Computed values

r2SCAN run on an O vacancy with added Cl near the interface of amorphous SiO2 on amorphous InGaZnO4 (model 2), 0.5 Å into the amorphous InGaZnO4 from interface 2 (remark: one site in one model; the defect moves or rebonds away from this site; a lower structure may be missing; includes a wider rearrangement of the stack; not checked against measurements) finished: energy released on binding a free Cl atom, with the Fermi level at the valence-band maximum of amorphous InGaZnO4 = 1.72 eV, binding energy of Cl relative to a free Cl atom (positive if bound), Fermi level at midgap of amorphous InGaZnO4 = 2.47 eV, energy released on binding a free Cl atom, with the Fermi level at the conduction-band minimum of amorphous InGaZnO4 = 3.23 eV